Computed values

Pd2Si4TiZr (space group Pm, No. 6), under +4.5% shear between [010] and [001]
functional: PBEsol
mean NN distance: 2.467 Å
minimum distance from Pd to its nearest neighbors: 2.467 Å
distance from Pd to its farthest first-shell neighbor: 2.832 Å

WNbS2Se2, sheet
functional: PBE
mean NN distance: 2.484 Å
thickness between the outermost atoms: 3.385 Å
cell parameter a: 3.333 Å
lattice parameter b: 5.785 Å
⟨d⟩ from the Nb site to its 6 NNs: 2.548 Å